Task: estimate the ωB97M-V/SMD//B3LYP-D4 with no outer waters result for [Sb(OH)$_{4}$]− in water (seesaw geometry, singlet state).
Answer: minimum Sb–OH Wiberg bond order 0.46 and maximum antimony–hydroxide bond order (Wiberg) 0.63